Simulation summary

r²SCAN predicts that Pr2Co6Al19 (#12) has an interband ε2 (3 eV) of 20 and an interband ε2 (5 eV) of 12.